Within RPBE//r²SCAN+rVV10, H-terminated Ge(111) (one H per top Ge atom) with 1.6 H per nm² additionally adsorbed (periodic surface cell, 1.25 nm² in area) (remark: a rebuilt layer, which a real surface needn't reach; r2SCAN+rVV10 missed its lab check on level shifts) is found to have a shift of the vacuum level from the unmodified surface (against the potential deep in the slab) of 0.12 eV.
Within RPBE//r²SCAN+rVV10, α-quartz SiO2(10-10) with 7.6 vicinal silanols per nm², after adsorbing 1.5 HCl per nm² (periodic surface cell, 1.31 nm² in area) is found to have a shift of the vacuum level from the unmodified surface (against the potential deep in the slab) of 0.07 eV.
Within rev-vdW-DF2//r²SCAN+rVV10, initially bare diamond(100), with symmetric dimers (2×1), after adsorbing 4.0 HF per nm² (1.01 nm² cell) (remark: r2SCAN+rVV10 missed its lab check on level shifts; r2SCAN+rVV10's magnetism here may be an artefact) is found to have a shift of the vacuum level from the unmodified surface (against the potential deep in the slab) of -0.28 eV.
Within HSE06//r²SCAN+rVV10, initially bare tetragonal SrTiO3(001), SrO-ended, after adsorbing 9.9 HCl per nm² (1.21 nm² cell) (remark: a rebuilt layer, which a real surface needn't reach) is found to have a shift of the vacuum level from the unmodified surface (against the potential deep in the slab) of 4.50 eV.